DFT results

ordered W0.5Mo0.5PSb in Cm, +2.4% biaxial strain in the (001) plane, other dimensions held / PBEsol / density of states N(E) averaged over approximately E_F ± 0.2 eV 0.252 states/eV per atom / strain-induced change in total energy 21.75 meV/atom / mean in-plane stress (negative in compression) 7.909 GPa
Pb2HfSe4 in I4/mmm / HSE06 / volume 29 Å^3/atom